Calculated properties

3C-SiC (F-43m, no. 216), ruthenium dopant on a silicon site (Ru_{Si}), electrically neutral by r²SCAN + T-matrix and Boltzmann transport (remark: this method missed its lab check; may not be converged in the phonon mesh) → concentration of defects at which the phonon thermal conductivity at room temperature falls by 10% 2.1e+18 per cm³, concentration of defects at which the phonon thermal conductivity at room temperature falls by 50% 6.9e+19 per cm³